Formula & Symmetry & Theory & Energy of mixing from FePt4 and NiPt4 in the R-3m structure [meV/atom] & Poisson's ratio (Hill average) & Longitudinal speed of sound in a polycrystal [km/s] & Transverse speed of sound in a polycrystal [km/s] & Elastic Debye temperature [K] \\
\hline
Pt8NiFe & P2/m, #10 & DFT (r2SCAN) & -14.78 & 0.363 & 4.300 & 1.996 & 273.3 \\